At the DFT-PBEsol level, Ti8Nb(110) (I4/mmm, no. 139) (18.4 Å slab) shows a surface energy of 1.84 J/m².

At the DFT-PBEsol level, the (110) surface of AuSnBi (F-43m) (12.1 Å film) shows a surface energy of 0.53 J/m².

According to SCAN, ZrNbCGe (P-3m1, no. 164) has a density of states within about 0.4 eV of the Fermi level of 0.375 states/eV per atom.

According to r2SCAN+SOC, Ga3NAsSb(010) (Cm, no. 8) (3.8 Å slab) has a calculated band gap of 1.90 eV.